detailed balance with unit sticking on RPBE//rev-vdW-DF2 predicts that adsorbed MoOBr2 on the Mo–Si-terminated t-MoSi2(110) surface (t = tetragonal) (remark: the same calculation in rev-vdW-DF2 missed its lab check on binding energies) has a desorption rate constant at 200 °C, log10(k/s⁻¹) of -11.2, a desorption rate constant at 300 °C, log10(k/s⁻¹) of -5.9 and a desorption rate constant at 400 °C, log10(k/s⁻¹) of -2.2.

detailed balance with unit sticking on rev-vdW-DF2 predicts that AlCl on Al-terminated Al3Ta(110) (remark: this method missed its lab check on binding energies; some starts fell apart, so it may be short-lived) has a desorption rate constant at 200 °C, log10(k/s⁻¹) of 0.8, a desorption rate constant at 300 °C, log10(k/s⁻¹) of 3.4 and a desorption rate constant at 400 °C, log10(k/s⁻¹) of 5.2.

detailed balance with unit sticking on optB88-vdW//rev-vdW-DF2 gives C2H6 on the (110) surface of molybdenum (remark: the same calculation in rev-vdW-DF2 missed its lab check on binding energies) a desorption rate constant at 200 °C, log10(k/s⁻¹) of 11.2, a desorption rate constant at 300 °C, log10(k/s⁻¹) of 11.6 and a desorption rate constant at 400 °C, log10(k/s⁻¹) of 11.8.

detailed balance with unit sticking on r2SCAN+rVV10//rev-vdW-DF2 gives HBr/β-Mo2N(001) (mixed Mo/N termination) (remark: the same calculation in rev-vdW-DF2 missed its lab check on binding energies; some starts fell apart, so it may be short-lived) a desorption rate constant at 200 °C, log10(k/s⁻¹) of 8.5, a desorption rate constant at 300 °C, log10(k/s⁻¹) of 9.5 and a desorption rate constant at 400 °C, log10(k/s⁻¹) of 10.2.

detailed balance with unit sticking on RPBE//rev-vdW-DF2 gives C2H2 on the (111) surface of copper (remark: the same calculation in rev-vdW-DF2 missed its lab check on binding energies) a desorption rate constant at 200 °C, log10(k/s⁻¹) of 9.2, a desorption rate constant at 300 °C, log10(k/s⁻¹) of 10.5 and a desorption rate constant at 400 °C, log10(k/s⁻¹) of 11.4.

detailed balance with unit sticking on r2SCAN+rVV10//rev-vdW-DF2 predicts that TiI4 on the Si-terminated C49-TiSi2(021) surface (a < c < b) (remark: the same calculation in rev-vdW-DF2 missed its lab check on binding energies; the surface itself rearranges) has a desorption rate constant at 200 °C, log10(k/s⁻¹) of -3.2, a desorption rate constant at 300 °C, log10(k/s⁻¹) of 0.4 and a desorption rate constant at 400 °C, log10(k/s⁻¹) of 3.0.

detailed balance with unit sticking on rev-vdW-DF2 predicts that BH3 on the (10-15) surface of ruthenium (remark: this method missed its lab check on binding energies) has a desorption rate constant at 200 °C, log10(k/s⁻¹) of -15.0, a desorption rate constant at 300 °C, log10(k/s⁻¹) of -9.5 and a desorption rate constant at 400 °C, log10(k/s⁻¹) of -5.7.

detailed balance with unit sticking on optB88-vdW//rev-vdW-DF2 gives SiCl3I on Si-terminated NbSi2(10-12) (remark: the same calculation in rev-vdW-DF2 missed its lab check on binding energies) a desorption rate constant at 200 °C, log10(k/s⁻¹) of 10.6, a desorption rate constant at 300 °C, log10(k/s⁻¹) of 11.5 and a desorption rate constant at 400 °C, log10(k/s⁻¹) of 12.2.

detailed balance with unit sticking on optB88-vdW//rev-vdW-DF2 predicts that SiO on the (110) surface of tungsten (remark: the same calculation in rev-vdW-DF2 missed its lab check on binding energies) has a desorption rate constant at 200 °C, log10(k/s⁻¹) of -18.0, a desorption rate constant at 300 °C, log10(k/s⁻¹) of -12.0 and a desorption rate constant at 400 °C, log10(k/s⁻¹) of -7.8.

detailed balance with unit sticking on RPBE//rev-vdW-DF2 gives AlF* on Al/Co-terminated CoAl(110) (remark: the same calculation in rev-vdW-DF2 missed its lab check on binding energies) a desorption rate constant at 200 °C, log10(k/s⁻¹) of -10.5, a desorption rate constant at 300 °C, log10(k/s⁻¹) of -6.0 and a desorption rate constant at 400 °C, log10(k/s⁻¹) of -2.8.

detailed balance with unit sticking on optB88-vdW//rev-vdW-DF2 gives Si3H8* on Co/Si-terminated CoSi(100) (remark: the same calculation in rev-vdW-DF2 missed its lab check on binding energies; an adsorbate has partly split; some starts fell apart, so it may be short-lived) a desorption rate constant at 200 °C, log10(k/s⁻¹) of -14.1, a desorption rate constant at 300 °C, log10(k/s⁻¹) of -8.3 and a desorption rate constant at 400 °C, log10(k/s⁻¹) of -4.3.

detailed balance with unit sticking on rev-vdW-DF2 gives CH2CHCCH adsorbed on Si-terminated PtSi(011) (axes b < a < c) (remark: this method missed its lab check on binding energies) a desorption rate constant at 200 °C, log10(k/s⁻¹) of -11.1, a desorption rate constant at 300 °C, log10(k/s⁻¹) of -5.9 and a desorption rate constant at 400 °C, log10(k/s⁻¹) of -2.3.

detailed balance with unit sticking on r2SCAN+rVV10//rev-vdW-DF2 predicts that SiCl3N(CH3)2 adsorption on Ru/Si-terminated CsCl-type RuSi(110) (remark: the same calculation in rev-vdW-DF2 missed its lab check on binding energies) has a desorption rate constant at 200 °C, log10(k/s⁻¹) of 8.5, a desorption rate constant at 300 °C, log10(k/s⁻¹) of 9.9 and a desorption rate constant at 400 °C, log10(k/s⁻¹) of 11.0.

detailed balance with unit sticking on rev-vdW-DF2 gives HI adspecies on the Si termination of tetragonal WSi2(112) (remark: this method missed its lab check on binding energies; some starts fell apart, so it may be short-lived) a desorption rate constant at 200 °C, log10(k/s⁻¹) of 11.5, a desorption rate constant at 300 °C, log10(k/s⁻¹) of 12.0 and a desorption rate constant at 400 °C, log10(k/s⁻¹) of 12.3.

detailed balance with unit sticking on r2SCAN+rVV10//rev-vdW-DF2 gives Al(CH3)Br2 on the γ-TiAl(110) surface terminated by Al (remark: the same calculation in rev-vdW-DF2 missed its lab check on binding energies; some starts fell apart, so it may be short-lived; the slab's lower magnetic state isn't used) a desorption rate constant at 200 °C, log10(k/s⁻¹) of -2.5, a desorption rate constant at 300 °C, log10(k/s⁻¹) of 0.9 and a desorption rate constant at 400 °C, log10(k/s⁻¹) of 3.2.

detailed balance with unit sticking on optB88-vdW//rev-vdW-DF2 gives CH3NCCH2 on Si-terminated CoSi2(111) (remark: the same calculation in rev-vdW-DF2 missed its lab check on binding energies) a desorption rate constant at 200 °C, log10(k/s⁻¹) of -4.8, a desorption rate constant at 300 °C, log10(k/s⁻¹) of -0.7 and a desorption rate constant at 400 °C, log10(k/s⁻¹) of 2.1.